Simulation summary

| crystal | symmetry | functional | result |
|---|---|---|---|
| V12Rh3Ga | Pmmm | DFT (r2SCAN) | d_NN(V–V) 2.31 Å; d_NN(V–Rh) 2.63 Å; d_NN(V–Ga) 2.65 Å |
| Co3CuSb12 | R-3 | DFT (r2SCAN) | maximum ρλ over the transport axes 52.3 ×10⁻¹⁶ Ω m² |
| La4IrSn | C2/c | DFT (r2SCAN) | PDOS(E_F) of lanthanum 5d orbitals per eV per atom of La 0.87; PDOS(E_F) of lanthanum 4f orbitals per eV per atom of La 0.10; PDOS(E_F) of iridium 5d orbitals per eV per atom of Ir 0.15; PDOS(E_F) of tin 5s orbitals per eV per atom of Sn 0.022; PDOS(E_F) of tin 5p orbitals per eV per atom of Sn 0.25 |
| Mg4Ag3Au2 | C2/m | DFT (r2SCAN) | PDOS(E_F) of silver 4d orbitals per eV per atom of Ag 0.029; PDOS(E_F) of gold 5d orbitals per eV per atom of Au 0.043 |
| Ag5HgCl12 | P-1 | r2SCAN+rVV10 | CB effective mass m_n* within the layers 37 m0; conduction-band density-of-states effective mass 12 m0; effective density of states at the conduction band edge at 300 K 1.1e+21 cm⁻³; energy distance to the next-lowest conduction band with the same spin orientation 0.05 eV; m_h 14 m0; in-plane hole effective mass 11 m0 |
| C5H9Cl5MoNO2 | P21 | r2SCAN+rVV10 shifted to the HSE06 gap | threshold energy for direct absorption of 1 per micrometer 4.44 eV; computed offset of the absorption onset above the band gap 1.44 eV; threshold energy for direct absorption of 10 per micrometer 4.79 eV; direct absorption coefficient at 589 nm 0.00 per μm; photovoltaic efficiency limit of a 0.5 μm film from direct optical transitions 0.2 % |
| NaLi3ZnTeO6 | C2 | r2SCAN shifted to the HSE06 gap | refractive index n (λ → ∞) 1.77; electronic contribution to the dielectric constant 3.14; real refractive index (589 nm) 1.79; optical anisotropy Δn in the long-wavelength limit 0.033; 589 nm birefringence 0.035; ν_d 50 |
| Ta3Pt5 | P4/mmm | DFT (r2SCAN) | maximum ρλ over the transport axes 22.3 ×10⁻¹⁶ Ω m² |
| Nb2NiPt9 | P4/mmm | DFT (r2SCAN) | average Bader charge of Nb 1.74 e; average Bader charge of Ni 0.51 e; average Bader charge of Pt -0.44 e |
| C8H12N6O6 | P2_1/c | r2SCAN+rVV10 | VB1–VB2 splitting 0.00 eV |
| CsLa2AgSe4 | Cmcm | r2SCAN+rVV10 shifted to the HSE06 gap | n (E ∥ a, λ = 589 nm) 2.67; refractive index along the b axis at 589 nm 2.59; real part of the refractive index for E ∥ c at 589 nm 2.68 |
| MgZn10In | Pmmm | DFT (r2SCAN) | magnitude of the In quadrupole coupling constant 88.4 MHz; highest In NQR frequency 14.7 MHz |
| Y4IrTeSe2 | P2/m | r2SCAN+rVV10 | V/N 25.6 Å³ per atom |
| La2RhAu | Amm2 | DFT (r2SCAN) | elastic tensor component C44 19.7 GPa; elastic tensor component C55 31.5 GPa; elastic tensor component C66 21.8 GPa |
| CdMnH2F8 | C2/m | r2SCAN+U+rVV10 | effective density of states in the valence band at 300 K 2e+20 cm⁻³; energy separation to the next valence band of the same spin 0.42 eV; separation of the valence-band edges of the two spin channels 0.40 eV |
| Y2Ag | P4/mmm | DFT (r2SCAN) | d_NN(Y–Ag) 3.12 Å; d_NN(Y–Y) 3.60 Å |
| C14H9ClF2O2S | P-1 | r2SCAN+rVV10 | effective mass of holes at 3° to the a-axis 16 m0 |
| Y6Ag2Zn | Immm | DFT (r2SCAN) | d_NN(Ag–Ag) 2.69 Å; d_NN(Y–Ag) 2.93 Å; d_NN(Y–Zn) 3.11 Å |
| LaPtBi2 | P4/nmm | r2SCAN+rVV10 | lanthanum 5d occupation number per atom 2.2; lanthanum 4f occupation number per atom 0.2; lanthanum 4f band centre (filled states only, Fermi level at zero) -1.85 eV; platinum 5d occupation number per atom 9.1; platinum 5d band centre (filled states only, Fermi level at zero) -3.22 eV; bismuth 6s occupation number per atom 1.7 |
| MgMoRh6 | P4/mmm | DFT (r2SCAN) | average Bader volume per Mg atom 5.0 Å^3; average Bader volume per Mo atom 12.2 Å^3; average Bader volume per Rh atom 16.0 Å^3 |
| Ca2AsP | P3m1 | r2SCAN+rVV10 | modulus of rigidity (G) 34.8 GPa; elastic modulus 85.5 GPa; Poisson's ratio 0.23; theoretical density 3.10 g/cm3; incompressibility K 52.6 GPa; elastic anisotropy index Aᵁ 0.29 |
| CaAg2F4 | Cmmm | DFT (r2SCAN) | ratio of bulk to shear moduli (K/G) 3.65; speed of longitudinal sound waves 3.47 km s⁻¹; transverse wave speed c_T 1.55 km s⁻¹; Debye sound velocity v_D 1.75 km s⁻¹; Debye temperature (Θ_D) 202 K; minimum lattice thermal conductivity 0.55 W/(m·K) |
| Ba3Se2S | C2/c | r2SCAN+rVV10 | heat of formation -2.41 eV/atom |
| MgAu12In3 | P4/mmm | DFT (r2SCAN) | small-sphere absorption in water over the 400–700 nm range 24 μm²/μm³; small-sphere absorption in water over the 700–1350 nm range 2.5 μm²/μm³ |
| La4Co3O9 | Pnma | r2SCAN+U | energy separation to the next valence band of the same spin 0.00 eV |
| LaMgCuGe2 | I-4m2 | DFT (r2SCAN) | bulk modulus 78 GPa |
| InGa2Sn | P4/mmm | DFT (r2SCAN) | Fermi-level DOS including spin-orbit effects 0.44 per eV per atom |
| Cs3Sr2UTe6 | C2/m | r2SCAN+rVV10 | energy separation to the next valence band of the same spin 0.00 eV |
| YPtZnGe2 | I-4m2 | DFT (r2SCAN) | ε_2 at 3 eV excluding the intraband (Drude) term 15; ε_2 at 5 eV excluding the intraband (Drude) term 8.6 |
| Cs2UF6 | P-3m1 | hybrid DFT (HSE06) | computed minimum vertical gap between the valence and conduction bands 3.58 eV |
| CsLiCrO4 | P21/c | DFT (r2SCAN) | hole effective mass along the b axis 7.5 m0; hole effective mass along c 13 m0; effective mass of holes normal to the (100) plane 36 m0 |
| MgIn12Bi6 | R-3m | r2SCAN+rVV10 | maximum ρλ over the transport axes 22.1 ×10⁻¹⁶ Ω m² |